DFT results

| Compound | Symmetry | Method | Remark | Result |
|---|---|---|---|---|
| K2CaSnO4 | Pbcm | HSE06 | - | theoretical Eg (direct) 4.50 eV |
| sodium calcium scandium selenide (NaCaScSe3) | C2/m, No. 12 | HSE06 | - | theoretical Eg (direct) 2.90 eV; D_calc 4.01 g/cm^3; energy above the convex hull of competing phases 38 meV per atom |
| ordered Sr3Ge0.75Si0.25O2 | I23, No. 197 | HSE06 | - | theoretical Eg (direct) 1.59 eV; theoretical electronic band gap Eg with SOC included 1.54 eV |
| palladium thorium sulfide (Pd2ThS4) | I41/a, No. 88 | HSE06 | - | theoretical Eg (direct) 1.78 eV |
| NaLi2In3Rh4F24 | R-3, No. 148 | HSE06 | - | theoretical Eg (direct) 3.44 eV |
| W3C15As2O15 | P-1, No. 2 | HSE06 | - | theoretical Eg (direct) 2.57 eV; theoretical electronic band gap Eg with SOC included 2.48 eV |
| sodium holmium titanium oxide (NaHoTi2O6) | Pmn21, No. 31 | HSE06 | 4f levels left out | theoretical Eg (direct) 4.16 eV; theoretical electronic band gap Eg with SOC included 4.08 eV |
| sodium lead oxide (Na2PbO2) | Cmcm, No. 63 | HSEsol | - | theoretical Eg (direct) 2.58 eV; theoretical electronic band gap Eg with SOC included 2.25 eV; D_calc 5.87 g/cm^3; energy above the convex hull of competing phases 84 meV per atom |